First-principles data

r2SCAN+rVV10 gives C5H10BrN3O (P-1) a calculated energy gap of 2.76 eV. DFT-r2SCAN gives CaO₃Pd (Cmcm) a hole effective mass along the c axis of 1.1 m₀ and an effective hole mass parallel to a of 3.2 m₀.